crystal	space group	case	functional	result
orthorhombic Tl2TeS2	Imm2, No. 44	-	r²SCAN+rVV10	enthalpy of formation -0.27 eV per atom
Zr2NbP3	P63/mmc	wavelength: 633, thickness: 10	PBEsol, from the optical spectrum	ħω_p (Drude) 4.13 eV
orthorhombic HfNiSi	Pnma, No. 62	-	r2SCAN meta-GGA	magnetic moment per atom 0.00 μB per atom
rhombohedral NH3OF4	R3, No. 146	-	r²SCAN+rVV10	enthalpy of formation -1.25 eV per atom
tetragonal Cs2VOCl5	I4mm, No. 107	-	r2SCAN meta-GGA	volume 29.4 Å³/atom
AlNbO4	F-43m	-	r2SCAN meta-GGA	enthalpy of formation -2.98 eV per atom
double perovskite La2FeCrO6	R-3, No. 148	-	r²SCAN+U	volume 12.0 Å³/atom
cubic Li2BaPb	F-43m, No. 216	-	HSE06 with spin-orbit coupling	energy gap Eg from HSE06 with spin-orbit interaction 0.14 eV; E_inv (HSE06, negative for inverted bands) 0.50 eV; HSE06 topological band gap 0.00 eV
rhombohedral InTiS2	R-3m, No. 166	-	DFT (PBEsol)	phonon-limited electrical resistivity at 300 K in the lowest-resistivity direction 35.78 uOhm cm; resistivity anisotropy ρ_max/ρ_min 1.70; phonon-limited electrical resistivity at 77 K from the Ziman formula 8.12 uOhm cm; phonon-limited temperature coefficient of resistivity α (300 K) 0.36 % per K; τ_Drude(300 K) 5.3 fs; plasma frequency (PBEsol) 4.70 eV
trigonal AlSiCN	P3m1, No. 156	-	a learned potential, Reuss's bound at 300 K, on a structure that the potential relaxed and DFT didn't	MLIP-predicted bulk modulus (Reuss average) at 300 K 211.4 GPa
tetragonal ThSnAs	P4/nmm, No. 129	-	r²SCAN+rVV10, from the optical spectrum	ħω_p (Drude) 5.00 eV
rhombohedral PbGeTe2	R-3m, No. 166	-	r²SCAN+rVV10	enthalpy of formation -0.23 eV per atom